Computed values

| crystal | space group | system | method | calculated VBM–CBM gap [eV] |
|---|---|---|---|---|
| monoclinic FeLiI4 | C2/m, no. 12 | 2D form, 2-layer | rev-vdW-DF2 | 0.0 |